{"compound": "F-43m BAs host with silicon incorporated at 1.56% of the boron lattice positions (5.7×10²⁰ cm⁻³)", "system": "non-SOC calculation, ordered array of neutral impurities, host at its undoped r2SCAN lattice constants", "method": "r2SCAN meta-GGA", "remark": "not checked against measurements", "number of free electrons per dopant": 1}
{"compound": "the reaction SiI3N(CH3)2* → SiI2N(CH3)2* + I* on Sc/Si-terminated ScSi(010) (axes c < a < b)", "method": "r²SCAN+rVV10//rev-vdW-DF2", "remark": "the same calculation in rev-vdW-DF2 missed its lab check; it probably has a faster way to split; no saddle, as the path falls straight to the products; a reactant or product has no intact minimum", "energy of the proposed path's top relative to the gas-phase reactant [eV]": -1.28}
{"compound": "a stack of MoSe2, MoSe2 and WSe2 (bottom to top) in AbA BcB CbC stacking", "system": "sites lettered from the bottom, anions in capitals, strained to a common lattice", "method": "optB86b-vdW", "remark": "not checked against measurements; sensitive to the choice of valence shells", "interlayer binding energy (per interface) [meV/Å²]": 25.18}
{"compound": "clean (111) surface of platinum", "system": "surface Pt atom (bonded to 9 Pt, and to O of the adsorbate; 0.1 Å above the adsorbate-free surface's top heavy atom) beside intact adsorbed MoO2Cl2, surface coverage 0.94 nm⁻²", "method": "PBEsol ΔSCF on r²SCAN+rVV10 geometries", "remark": "its lab check passed, but had no case like this; partly dissociated, with a bond stretched by over 18%", "core-level Pt 4f7/2 binding energy (from the Fermi level, calibrated to one measured line) [eV]": 71.18, "core-level Pt 4f7/2 binding-energy shift (relative to the substrate's own line) [eV]": 0.12}
{"compound": "the reaction Al(CH3)3* → Al(CH3)2* + CH3* on Al/Ni-terminated NiAl(110) precovered with 1.2 dmap per nm²", "system": "1.64 nm² cell, dmap: 1-dimethylamino-2-propoxide", "method": "rev-vdW-DF2", "remark": "this method missed its lab check on clean surfaces' barriers; counts from the reactant's rearranged layer; the top may be too high, as its layer is in a higher form than the reactant's; the search may have missed a lower arrangement of the layer; it binds differently on the clean surface; the clean surface's cell may differ in width", "energy of the transition state less that on the clean surface, both relative to the gas [eV]": 0.20}
{"compound": "clean TiN(100)", "system": "ordered monolayer of the alkyne C20H38 (R-C≡CH → RCC* + ½ H2, R = octadecyl), 4.48 molecules/nm², 2 per cell", "method": "optB88-vdW on rev-vdW-DF2 geometries", "remark": "not checked against measurements", "reaction energy per molecule (from the uncoated surface and the gas, negative if favourable) [eV]": -2.52}
{"compound": "amorphous In-Ga-Zn oxide (In:Ga:Zn = 4:1:1)", "system": "O atom (neighbours In at 2.14 Å (which has 5 O), In at 2.16 Å (5 O), In at 2.21 Å (5 O), In at 2.23 Å (6 O); 2.68 Å from the defect) at an O vacancy holding one H (charge +1; as H on metal; the missing O was bonded to 4 In; nearest metals In at 2.1 Å, In at 2.2 Å, In at 2.3 Å, In at 2.8 Å and In at 3.8 Å)", "method": "HSE06 ΔSCF on r²SCAN geometries", "remark": "not checked against measurements; a learned potential made the glass; without the cell's charged background, about 0.2 eV higher per unit of positive charge", "core-level O 1s binding-energy shift (relative to its element's mean in the defect-free film) [eV]": 0.34}
{"compound": "aqueous [As(C2H4NO2)2(OH)]", "system": "seesaw, singlet, ligand bound by 2 amine N and 1 carboxyl O; ligand, in any protonation state: glycinate", "method": "B3LYP-D4/C-PCM with no outer waters", "bond length from As to the ligand's carboxyl O [Å]": 1.910, "shortest bond length from As to the ligand's amine N [Å]": 2.208, "longest bond length from As to the ligand's amine N [Å]": 2.233, "bond length from As to hydroxide [Å]": 1.771}
{"compound": "bare TiO2(110) in the rutile structure", "system": "ordered monolayer of the carboxylic acid C12H25NO2 (R-COOH → RCOO* + H*, R = 11-aminoundecyl, H* on a surface anion), 2.61 molecules/nm², 1 per cell", "method": "BEEF-vdW on rev-vdW-DF2 geometries", "remark": "this kind of calculation missed its lab check; sensitive to the slab's thickness; such changes were mostly too negative", "change in work function on coating (the step in the vacuum level, with no band bending) [eV]": -1.88}
{"compound": "reaction N2O* → NO* + N* on Ru(0001) precovered with 1.3 COD per nm²", "system": "1.59 nm² cell, cod: 1,5-cyclooctadiene", "method": "r²SCAN+rVV10//rev-vdW-DF2", "remark": "not checked against measurements", "reaction energy (each species adsorbed separately) [eV]": -2.21}
{"compound": "wurtzite gallium(III) nitride", "system": "Ta substituting for Ga (TaGa), charge +1, spin 1/2, about Cs symmetry, nucleus: Ga with 4 N at 1.94 to 1.98 Å, 3.31 Å from the atom with the most spin", "method": "HSE06 hybrid DFT", "remark": "the isotropic part lacks core polarization", "isotropic ⁶⁹Ga hyperfine coupling a [MHz]": 132, "axial ⁶⁹Ga hyperfine coupling b (A∥ = a + 2b) [MHz]": 5.86}
{"compound": "aluminum nitride", "space_group": "P6_3mc", "system": "interstitial H at the threading screw (c-type) dislocation, pure screw, b = [0001] along its own line, minimum-energy core found, single defect in a cell 10.0 Å long along the line", "method": "HSE06 on r²SCAN geometries", "remark": "not checked against measurements", "most stable charge state (at the core, Fermi level at mid-gap) [e]": 1, "most stable charge state (in the bulk, Fermi level at mid-gap) [e]": 1, "transition level above the bulk valence band (+1/-1, at the core) [eV]": 3.18, "transition level above the bulk valence band (+1/-1, in the bulk) [eV]": 3.23}
{"compound": "the aqueous cleavage of the Ga-O bond of Ga(OH)2(H2O)-OSn(OH)3 (a cluster model of an oxide of In, Ga, Zn or Sn, such as IGZO or ITO) by HF", "system": "3 further explicit waters, etchant at 1 mol/L, a path on which the metal first binds the new group", "method": "r²SCAN-D4/SMD//B3LYP-D4", "remark": "this method missed its lab check; includes the metal's uptake of water; the metal may hold too few waters; forms with a further bridge, which can be much lower, were left out", "Gibbs energy of the reactant complex relative to the separated reactants (25 °C) [kJ/mol]": -83.4, "Gibbs energy of the first transition state relative to the separated reactants (Ga-F forms and 3 H transfers, 25 °C) [kJ/mol]": -72.8, "Gibbs energy of the intermediate relative to the separated reactants (with the bond whole and a new group other than water on the metal, 25 °C) [kJ/mol]": -102.5, "Gibbs energy of the second transition state relative to the separated reactants (Ga-O breaks, 25 °C) [kJ/mol]": -69.6, "Gibbs energy of the product complex relative to the separated reactants (25 °C) [kJ/mol]": -79.2}
{"compound": "aqueous cleavage of the Si-O bond of Si(OH)-O at a bridgehead of the cage Si(OSiH2O)3SiH (a cluster model of SiO2) by water (helped by H3PO4)", "system": "3 extra explicit H2O, [etchant] = 1 M, associative pathway", "method": "LC-ωPBE-D3(BJ)/SMD//B3LYP-D4", "remark": "this method missed its lab check; the change with temperature is unreliable", "log10 of the Eyring rate per bond in s⁻¹ (80 °C, 1 mol/L of etchant)": -1.5, "log10 of the Eyring rate per bond in s⁻¹ (160 °C, 1 mol/L of etchant)": -1.1}
{"compound": "Al1 Ir1", "space_group": "Pm-3m", "system": "vacancy-mediated Si diffusion, occupying the Ir lattice site, associated with a missing Ir atom", "method": "r2SCAN meta-GGA", "Bader charge of Si (at the transition state) [e]": 1.80, "magnetic moment of Si (at the transition state) [μB]": 0, "relaxation volume (at the transition state) [Å³]": 6.2, "shortest Si-Ir distance (at the transition state) [Å]": 2.13, "shortest Si-Al distance (at the transition state) [Å]": 2.55}
{"compound": "Ruddlesden-Popper Sr5Ti4O13", "system": "(001) film clamped to the lattice of LaNiO3, space group Ccce", "method": "r²SCAN+rVV10", "remark": "not checked against measurements", "strain energy relative to the stress-free cell [meV per formula unit]": 283.4, "mean in-plane stress (positive if tensile) [GPa]": -7.5, "imposed biaxial strain (positive if tensile) [%]": -2.24}
{"compound": "amorphous multicomponent oxide with In, Ga and Zn cations in a mole ratio of 5:1:6", "system": "O atom (bonded to 3 In and 1 Zn; 3.50 Å from the defect) at an O vacancy with one H 2.0 Å away (charge -1; as H on metal; the missing O was bonded to 1 In, 1 Ga and 1 Zn; the metals nearest to the vacant site are Zn at 1.6 Å, Ga at 1.7 Å, In at 2.3 Å, Zn at 3.4 Å and In at 3.4 Å)", "method": "r2SCAN meta-GGA", "remark": "such values missed their lab check; a learned potential made the glass; it may ionize in a larger cell; metals trap two of the electrons, and in HSE06 such forms are almost never as stable as charge +1", "quadrupole coupling C_Q of ¹⁷O [MHz]": -2.93, "field-gradient asymmetry η": 0.42}
{"compound": "reaction of SiF3(NHBH2) with H3PO4 in aqueous solution to form BH2(NH2) and SiF3(OP(O)(OH)2)", "system": "undissociated species, c = 1 mol/L, pure H2O as implicit solvent only", "method": "ωB97M-V/C-PCM//B3LYP-D4", "remark": "checked against only a few measurements", "Gibbs energy of reaction at 25 °C [kJ/mol]": -35.6}
{"compound": "Mo", "space_group": "Im-3m", "system": "(210) surface, 15.5 Å slab, relaxed in the 1×1 cell, cut between atomic planes 0.70 Å apart, for the Mo atom 1.24 Å below the outermost atom", "method": "r2SCAN meta-GGA", "remark": "r2SCAN probably overstates the clean faces' magnetism", "outward displacement from the bulk site [Å]": -0.04, "lateral displacement from the bulk site [Å]": 0.06, "Bader charge [e]": -0.06, "shortest Mo-Mo distance [Å]": 2.656}
{"compound": "[Cu(C10H8N2)(H2O)4]²⁺ dissolved in water", "system": "octahedral, doublet, ligand bound by 2 ring N; ligand, in any protonation state: 2,2′-bipyridine", "method": "ωB97M-V/SMD//B3LYP-D4 with no outer waters", "intrinsic atomic orbital charge on Cu [e]": 1.40, "intrinsic atomic orbital charge on the 2,2′-bipyridine ligand [e]": 0.32, "mean intrinsic atomic orbital charge per water ligand [e]": 0.07, "intrinsic atomic orbital charge on the most positive H [e]": 0.438, "spin population on Cu": 0.74}
{"compound": "zinc-blende gallium(III) arsenide", "space_group": "F-43m", "system": "interstitial Ir (Ir_i), charge +2, spin 1/2, about Cs symmetry, nucleus: Ga with 1 Ir at 2.43 Å, 3 As at 2.66 to 2.74 Å and 3 Ga at 2.67 to 2.70 Å, part of the defect, 2.43 Å from the atom with the most spin", "method": "r²SCAN on HSE06 geometries", "remark": "the isotropic part lacks core polarization; in a test radical the isotropic part was over 25% off the all-electron value", "isotropic ⁶⁹Ga hyperfine coupling a [MHz]": -22.4, "axial ⁶⁹Ga hyperfine coupling b (A∥ = a + 2b) [MHz]": 1.91}
{"compound": "InP", "space_group": "F-43m", "system": "interstitial Cu at the P core of the Lomer edge dislocation, Burgers vector 1/2⟨110⟩, line along ⟨110⟩, glide plane (001), core structure: 5/7 ring, one defect per 16.7 Å of line", "method": "r2SCAN meta-GGA", "remark": "the crystal between the cell's cores is strongly sheared", "distance from Cu to its nearest atom (at the core, charge +1) [Å]": 2.31, "Löwdin charge of Cu (at the core, charge +1) [e]": 0.81, "distance of its best site from the core's centre (charge +1) [Å]": 13.9, "excess Voronoi volume of its best site in the clean core (charge +1) [%]": 0.5}
{"compound": "P_W in free-standing monolayer 2H-WS2", "method": "HSE06 hybrid DFT", "remark": "such values missed their lab check", "transition level above valence band (+1/0) [eV]": 0.22, "transition level below conduction band (+1/0) [eV]": 2.14, "transition level relative to the vacuum level (+1/0) [eV]": -5.89, "transition level above valence band (0/-1) [eV]": 1.19, "transition level below conduction band (0/-1) [eV]": 1.17, "transition level relative to the vacuum level (0/-1) [eV]": -4.92}
{"compound": "Ga2O3 in the amorphous state", "system": "reaction Ga-O + H2 → Ga-H + H-O of one molecule with one Ga-O bond, product of attack at the Ga of one GaO5 unit, on a typical 1.84 Å bond whose leaving O was shared by 3 Ga at 99° and 129° to it", "method": "r²SCAN+rVV10", "remark": "a learned potential made the glass; reducing the cations instead may be far more favourable; the attacked bond doesn't fully break", "distance from the attacked Ga to the leaving O [Å]": 2.07, "distance from the attacked Ga to the molecule's attacking H [Å]": 1.70, "distance from the molecule's attacking H to the transferred H [Å]": 3.12, "distance from the leaving O to the transferred H [Å]": 0.98}
{"compound": "(100) AgCl", "system": "reaction Ag* + TMEDA(g) → Ag(TMEDA)* (TMEDA = tetramethylethylenediamine) at a top Ag atom (originally bonded to 4 Cl), surface area of 1.81 nm² per cell", "method": "rev-vdW-DF2//r²SCAN+rVV10", "remark": "not checked against measurements; the whole slab distorted, so it may not be the real surface", "reaction energy of the ligand's uptake [eV]": -1.18}
{"compound": "monoclinic HfO2", "space_group": "P21/c", "system": "Ba on Hf's site next to Ta on Hf's site, in its lowest form at each charge", "method": "HSE06 hybrid DFT", "remark": "the spin is unsure; the pair may not be bound; the supercell may bias an open shell's anisotropy; it may have changed its form; not checked against measurements", "change in formation energy at -2% biaxial strain in the (001) plane (charge -3, Fermi level at the valence band top) [meV]": 875}
{"compound": "adsorbed SiCl(CH3)3 on the bare (110) facet of GaP", "system": "molecularly adsorbed at 0.80 per nm²", "method": "r²SCAN+rVV10", "net Bader charge on the adsorbate [e]": 0.03, "vacuum level shift on adsorption [eV]": -0.95}
{"compound": "interstitial O near the interface of amorphous Al2O3 on bixbyite In2O3(001)", "system": "0.0 Å into the amorphous Al2O3 from interface 2, bonded to 1 Al + 1 In + 1 O at charge +2, bonded to 4 In at charge -2", "method": "HISS", "remark": "one site in one model; a metastable level in HSE06; not converged with the cell's size; the same calculation in HSE06 missed its lab check", "transition level above valence band of bixbyite In2O3 (+2/+1) [eV]": 2.27}
{"compound": "freestanding 2H-phase MoS2 monolayer with one S atom replaced by C under 4% in-plane biaxial tension", "method": "HSE06 hybrid DFT", "remark": "a lower bound, as the guest's own compounds aren't counted; not checked against measurements", "formation energy when neutral (Mo-rich, with C from graphite) [eV]": 2.47, "formation energy when neutral (S-rich, with C from graphite) [eV]": 3.86}
{"compound": "Pd grain-boundary diffusion in fcc Cu along the Σ5 (310)[001] symmetric tilt boundary", "method": "r2SCAN meta-GGA", "remark": "this method missed its lab check", "energy of the substitutional Pd above the most stable state of Pd there [eV]": 0.00, "energy of the pair of substitutional Pd and a vacancy on Cu sites above the most stable state of Pd there [eV]": 0.70, "energy of the Pd interstitial or interstitialcy above the most stable state of Pd there [eV]": 0.28}
{"compound": "amorphous In-Zn oxide (In:Zn = 1:5)", "system": "Zn atom (bonded to 4 O; 3.40 Å from the defect) at an O vacancy (charge 0; the missing O was bonded to 4 Zn; nearest metals Zn at 1.6 Å, Zn at 1.7 Å, Zn at 1.8 Å, Zn at 2.5 Å and In at 3.0 Å)", "method": "HSE06 on r²SCAN geometries", "remark": "such values missed their lab check; a learned potential made the glass; it may ionize in a larger cell", "quadrupole coupling C_Q of ⁶⁷Zn [MHz]": 19.4}
{"compound": "O interstitial near the amorphous HfO2/amorphous InGaZn4O7 interface", "system": "0.3 Å into amorphous HfO2 from interface 2, bonded to 1 O at charge +2 and to 1 Hf + 1 In + 1 Zn at charge -2", "method": "HSE06 hybrid DFT", "remark": "one site in one model; its depth differs with its charge", "net spin moment (charge state +1) [μB]": 1, "length of the O atom's shortest bond, to O (charge state +1) [Å]": 1.300, "intrinsic atomic orbital (IAO) charge of the O atom (charge state +1) [e]": -0.34, "largest Hirshfeld spin of one atom, on O (charge state +1) [μB]": 0.50}